Simulation summary

The initial uptake of tetrakis(dimethylamido)hafnium after the inhibitor 1-hexyne (100 Pa; a full layer wherever it stays) on bare W(110) versus amorphous Si3N4 with 4.3 NH2 and 4.3 NH per nm² (precursor at 10 Pa) was studied in transition-state theory on r²SCAN+rVV10 (no better than guessing on published processes) (remark: this method missed its lab check on sticking probabilities; first steps on ideal surfaces, not a film's selectivity; one patch of a glass that a learned potential made; the slab has a lower form; this approach missed its lab check on selectivity; uptake on W(110) is rough), where its log10 of the uptake rate on W(110) over that on Si3N4 (150 °C) equals -56.7, its log10 of the uptake rate on W(110) over that on Si3N4 (250 °C) equals -46.2 and its log10 of the uptake rate on W(110) over that on Si3N4 (350 °C) equals -38.9.